We ran DFT-r2SCAN on Al5CoCu (space group R3m) and found that its magnetic moment is 0.1 μB/atom. When a sheet of PtSe2 (space group R-3m) (1 layer) is calculated with DFT-HSE06, the ionization potential is 6.0 eV. When a niobium-for-uranium substitution in AlAu2U (space group Pnma) (1 in every 8 substituted) is calculated with DFT-PBEsol (remark: not the ground state), the lattice constant a is 8.468 Å, the lattice constant b is 6.745 Å, the lattice constant c is 5.386 Å, the mean distance from the doped site to its 13 nearest neighbours is 3.092 Å and the change in volume per atom is -1.577 %. When the (101) facet of Bi2LaPd (space group P4/nmm) (d_slab = 8.4 Å) is calculated with r2SCAN+SOC, the density of states within about 0.2 eV of the Fermi level is 0.669 states/eV per atom.